At the r²SCAN level, intermetallic Sc2RuIn (No. 123) shows a plasma energy of 4.3 eV, a root mean square Fermi speed of 0.68 ×10⁶ m/s, a states of both spins at Fermi level of 0.30 per eV per atom, an electron phonon coupling lambda of 0.21, a transport electron phonon coupling of 0.22 and a phonon energy below which half of the transport coupling lies of 13 meV.
At the r²SCAN level, intermetallic YPd2Al (No. 194) shows a plasma energy of 5.2 eV, a root mean square Fermi speed of 0.57 ×10⁶ m/s, a states of both spins at Fermi level of 0.60 per eV per atom, an electron phonon coupling lambda of 0.38, a transport electron phonon coupling of 0.40 and a phonon energy below which half of the transport coupling lies of 15 meV.
According to r²SCAN, Y3AlN (yttrium aluminum nitride) (No. 221) has a plasma energy of 3.2 eV, a root mean square Fermi speed of 0.47 ×10⁶ m/s, a states of both spins at Fermi level of 0.40 per eV per atom, an electron phonon coupling lambda of 0.22, a transport electron phonon coupling of 0.24 and a phonon energy below which half of the transport coupling lies of 19 meV.
At the r²SCAN level, alpha-thorium shows a plasma energy of 7.3 eV, a root mean square Fermi speed of 0.73 ×10⁶ m/s, a states of both spins at Fermi level of 1.20 per eV per atom, an electron phonon coupling lambda of 0.62, a transport electron phonon coupling of 0.56 and a phonon energy below which half of the transport coupling lies of 8.3 meV.
At the PBEsol with spin–orbit coupling level, intermetallic TiW (No. 38) shows a plasma energy of 4.2 eV, a root mean square Fermi speed of 0.30 ×10⁶ m/s, a states of both spins at Fermi level of 1.15 per eV per atom, an electron phonon coupling lambda of 0.60, a transport electron phonon coupling of 0.58 and a phonon energy below which half of the transport coupling lies of 20 meV.
At the r²SCAN level, WNiP2 (tungsten nickel phosphide) (No. 194) shows a plasma energy of 3.5 eV, a root mean square Fermi speed of 0.52 ×10⁶ m/s, a states of both spins at Fermi level of 0.23 per eV per atom, an electron phonon coupling lambda of 0.28, a transport electron phonon coupling of 0.27 and a phonon energy below which half of the transport coupling lies of 15 meV.
At the r²SCAN level, Co3Al9Si (cobalt aluminum silicide) (No. 194) shows a plasma energy (a) of 3.7 eV and a plasma energy (c) of 3.2 eV.
According to r²SCAN, Nb7B4C4 (Immm) has a plasma energy of 3.8 eV, a root mean square Fermi speed of 0.57 ×10⁶ m/s, a states of both spins at Fermi level of 0.19 per eV per atom, an electron phonon coupling lambda of 0.40, a transport electron phonon coupling of 0.54 and a phonon energy below which half of the transport coupling lies of 24 meV.
At the r²SCAN level, intermetallic Sr3Ag2In4 (No. 12) shows a plasma energy of 3.3 eV, a root mean square Fermi speed of 0.52 ×10⁶ m/s, a coupling weighted logarithmic mean phonon energy of 9.0 meV, a coupling weighted root mean square phonon energy of 11 meV, a lambda times mean square phonon energy of 39 meV² and a phonon energy below which half of lambda lies of 9.3 meV.
At the GGA-PBEsol level, TiCoPtZn (F-43m) shows a plasma energy (carriers by spin, each) of 2.1 eV, a states at Fermi level (carriers by spin, each) of 0.19 per eV per atom, an electron phonon coupling lambda (carriers by spin, each) of 0.26 and a transport electron phonon coupling (carriers by spin, each) of 0.30.
At the r²SCAN level, CPV2 MAX phase shows a plasma energy of 4.2 eV, a root mean square Fermi speed of 0.43 ×10⁶ m/s, a states of both spins at Fermi level of 0.40 per eV per atom, an electron phonon coupling lambda of 0.35, a transport electron phonon coupling of 0.36 and a phonon energy below which half of the transport coupling lies of 34 meV.
At the r²SCAN level, Hf4AlAs (hafnium aluminum arsenide) (No. 97) shows a plasma energy of 2.9 eV, a root mean square Fermi speed of 0.44 ×10⁶ m/s, a states of both spins at Fermi level of 0.31 per eV per atom, an electron phonon coupling lambda of 0.23, a transport electron phonon coupling of 0.23 and a phonon energy below which half of the transport coupling lies of 13 meV.
At the r²SCAN level, C14 Laves phase CsNa2 (No. 194) shows a plasma energy of 2.8 eV, a root mean square Fermi speed of 0.55 ×10⁶ m/s, a coupling weighted logarithmic mean phonon energy of 6.5 meV, a coupling weighted root mean square phonon energy of 8.5 meV, a lambda times mean square phonon energy of 17 meV² and a phonon energy below which half of lambda lies of 9.4 meV.
At the GGA-PBEsol level, intermetallic Mg3Co2Ga7 (No. 15) shows a plasma energy of 3.2 eV, a root mean square Fermi speed of 0.41 ×10⁶ m/s, a states of both spins at Fermi level of 0.38 per eV per atom, an electron phonon coupling lambda of 0.35, a transport electron phonon coupling of 0.35 and a phonon energy below which half of the transport coupling lies of 16 meV.
According to PBEsol with spin–orbit coupling, Sc3IrZn3Ge2 (scandium iridium zinc germanide) (No. 189) has a plasma energy of 3.0 eV, a root mean square Fermi speed of 0.34 ×10⁶ m/s, a states of both spins at Fermi level of 0.52 per eV per atom, an electron phonon coupling lambda of 0.40, a transport electron phonon coupling of 0.40 and a phonon energy below which half of the transport coupling lies of 16 meV.
At the r²SCAN level, Zr6CuTe2 (zirconium copper telluride) (No. 189) shows a plasma energy of 2.2 eV, a root mean square Fermi speed of 0.26 ×10⁶ m/s, a states of both spins at Fermi level of 0.56 per eV per atom, an electron phonon coupling lambda of 0.29, a transport electron phonon coupling of 0.32 and a phonon energy below which half of the transport coupling lies of 19 meV.
According to PBEsol with spin–orbit coupling, Rh3Te8 (rhodium telluride) (No. 148) has a plasma energy of 2.5 eV, a root mean square Fermi speed of 0.40 ×10⁶ m/s, a states of both spins at Fermi level of 0.35 per eV per atom, an electron phonon coupling lambda of 0.40, a transport electron phonon coupling of 0.43 and a phonon energy below which half of the transport coupling lies of 12 meV.
According to r²SCAN, intermetallic BaCuIn3 (No. 107) has a plasma energy of 5.4 eV, a root mean square Fermi speed of 0.87 ×10⁶ m/s, a states of both spins at Fermi level of 0.39 per eV per atom, an electron phonon coupling lambda of 0.39, a transport electron phonon coupling of 0.37 and a phonon energy below which half of the transport coupling lies of 9.9 meV.
At the r²SCAN level, Sc2Se (Cmcm) shows a plasma energy of 2.4 eV, a root mean square Fermi speed of 0.27 ×10⁶ m/s, a states of both spins at Fermi level of 0.70 per eV per atom, an electron phonon coupling lambda of 0.29, a transport electron phonon coupling of 0.30 and a phonon energy below which half of the transport coupling lies of 20 meV.
At the PBEsol with spin–orbit coupling level, CaAuIn2 (Cmcm) shows a plasma energy (a) of 4.8 eV, a plasma energy (b) of 3.9 eV and a plasma energy (c) of 4.2 eV.
According to r²SCAN, intermetallic TaW (No. 8) has a plasma energy of 6.6 eV, a root mean square Fermi speed of 0.65 ×10⁶ m/s, a coupling weighted logarithmic mean phonon energy of 16 meV, a coupling weighted root mean square phonon energy of 18 meV, a lambda times mean square phonon energy of 110 meV² and a phonon energy below which half of lambda lies of 18 meV.
According to PBEsol with spin–orbit coupling, intermetallic CaLaPtZn (No. 38) has a plasma energy of 3.0 eV, a root mean square Fermi speed of 0.36 ×10⁶ m/s, a states of both spins at Fermi level of 0.65 per eV per atom, an electron phonon coupling lambda of 0.57, a transport electron phonon coupling of 0.48 and a phonon energy below which half of the transport coupling lies of 8.8 meV.
At the PBEsol with spin–orbit coupling level, hafnium dodecaboride (HfB12) (No. 225) shows a plasma energy of 6.6 eV, a root mean square Fermi speed of 1.15 ×10⁶ m/s, a coupling weighted logarithmic mean phonon energy of 16 meV, a coupling weighted root mean square phonon energy of 42 meV, a lambda times mean square phonon energy of 1200 meV² and a phonon energy below which half of lambda lies of 10 meV.
According to PBEsol with spin–orbit coupling, IrB (Cmcm) has a plasma energy of 3.4 eV, a root mean square Fermi speed of 0.66 ×10⁶ m/s, a coupling weighted logarithmic mean phonon energy of 16 meV, a coupling weighted root mean square phonon energy of 34 meV, a lambda times mean square phonon energy of 170 meV² and a phonon energy below which half of lambda lies of 13 meV.
According to r²SCAN, eta-CNi6W6 has a plasma energy of 2.3 eV, a root mean square Fermi speed of 0.17 ×10⁶ m/s, a coupling weighted logarithmic mean phonon energy of 20 meV, a coupling weighted root mean square phonon energy of 25 meV, a lambda times mean square phonon energy of 200 meV² and a phonon energy below which half of lambda lies of 18 meV.
At the r²SCAN level, Zr3NiN (zirconium nickel nitride) (No. 63) shows a plasma energy of 3.3 eV, a root mean square Fermi speed of 0.38 ×10⁶ m/s, a coupling weighted logarithmic mean phonon energy of 20 meV, a coupling weighted root mean square phonon energy of 26 meV, a lambda times mean square phonon energy of 210 meV² and a phonon energy below which half of lambda lies of 20 meV.
At the PBEsol with spin–orbit coupling level, intermetallic ThPtGa (No. 189) shows a plasma energy of 2.6 eV, a root mean square Fermi speed of 0.39 ×10⁶ m/s, a states of both spins at Fermi level of 0.36 per eV per atom, an electron phonon coupling lambda of 0.25, a transport electron phonon coupling of 0.26 and a phonon energy below which half of the transport coupling lies of 11 meV.
At the PBEsol with spin–orbit coupling level, Ca3Ir4Ge4 (calcium iridium germanide) (No. 217) shows a plasma energy of 2.0 eV, a root mean square Fermi speed of 0.20 ×10⁶ m/s, a coupling weighted logarithmic mean phonon energy of 12 meV, a coupling weighted root mean square phonon energy of 17 meV, a lambda times mean square phonon energy of 190 meV² and a phonon energy below which half of lambda lies of 14 meV.
According to r²SCAN, intermetallic YNiAl (No. 189) has a plasma energy of 4.1 eV, a root mean square Fermi speed of 0.39 ×10⁶ m/s, a coupling weighted logarithmic mean phonon energy of 15 meV, a coupling weighted root mean square phonon energy of 19 meV, a lambda times mean square phonon energy of 190 meV² and a phonon energy below which half of lambda lies of 16 meV.
At the PBEsol with spin–orbit coupling level, Hf2Ga (I4/mcm) shows a plasma energy of 4.1 eV, a root mean square Fermi speed of 0.38 ×10⁶ m/s, a coupling weighted logarithmic mean phonon energy of 12 meV, a coupling weighted root mean square phonon energy of 14 meV, a lambda times mean square phonon energy of 99 meV² and a phonon energy below which half of lambda lies of 11 meV.
At the r²SCAN level, intermetallic BaNi2Al9 (No. 191) shows a plasma energy of 4.1 eV, a root mean square Fermi speed of 0.58 ×10⁶ m/s, a states of both spins at Fermi level of 0.34 per eV per atom, an electron phonon coupling lambda of 0.42, a transport electron phonon coupling of 0.39 and a phonon energy below which half of the transport coupling lies of 23 meV.
At the r²SCAN level, Hf2GaC (hafnium gallium carbide) (No. 194) shows a plasma energy of 4.3 eV, a root mean square Fermi speed of 0.66 ×10⁶ m/s, a coupling weighted logarithmic mean phonon energy of 16 meV, a coupling weighted root mean square phonon energy of 28 meV, a lambda times mean square phonon energy of 220 meV² and a phonon energy below which half of lambda lies of 16 meV.